Simulation summary

- SrO (space group Pm-3m): GGA-PBEsol (remark: doubtful) hole effective mass (harmonic mean over directions) 0.720 m₀